First-principles data

PbAuO2 (space group P-1) by HSE -> computed band gap 1.28 eV
HgGaPaO5 (space group C2/c) by HSE -> computed band gap 3.73 eV
Cr4InGaN2 (space group P-6m2) by HSE -> computed band gap 0.00 eV
K2BaFeO4 (space group I-4) by HSE -> computed band gap 3.08 eV
TmPaGe2O8 (space group I-4m2) by HSE (remark: 4f levels left out) -> computed band gap 5.04 eV
Rb2Zn(H2P2O7)2·2H2O (space group P-1) by HSE -> computed band gap 7.08 eV
SrSnSiO5 (space group C2/c) by HSE -> computed band gap 5.07 eV
TlGdSeS (space group R3m) by r²SCAN+rVV10 -> computed band gap 1.65 eV
CdInAlTeSe3 (space group P1) by HSE -> computed band gap 2.13 eV
FrCaI3 (space group P6_3/mmc) by HSE -> computed band gap 4.35 eV
BaBiO(BO3) (space group C2/m) by HSE -> computed band gap 4.14 eV
C14 NbCr2 by r²SCAN -> computed band gap 0.00 eV
RbKTl2Te2 (space group P-3m1) by r²SCAN+rVV10 -> computed band gap 1.48 eV
C14H12BrNO (space group P21) by r²SCAN+rVV10 -> computed band gap 3.08 eV
Er4(Te4O10)(SO4)4 (space group P-1) by HSE (remark: 4f levels left out) -> computed band gap 5.17 eV
BaSrPtGe (space group R3m) by r²SCAN+rVV10 -> computed band gap 0.00 eV
Sm3ReO7 (space group Amm2) by HSE (remark: 4f levels left out) -> computed band gap 1.74 eV
KLiScCl5 (space group C2/c) by HSE -> computed band gap 5.23 eV
TlU2Se6 (space group Immm) by HSE -> computed band gap 0.00 eV
Ca2MgAg4Al3 (space group P-4m2) by r²SCAN -> computed band gap 0.00 eV
KAl2VO6 (space group C2/c) by HSE -> computed band gap 4.61 eV
Ag3MoI2Cl6 (space group C2/m) by HSE -> computed band gap 0.00 eV
Sr2GdIrO6 (space group C2/m) by HSE -> computed band gap 0.77 eV
CaZnOSe (space group P6_3mc) by HSE -> computed band gap 3.25 eV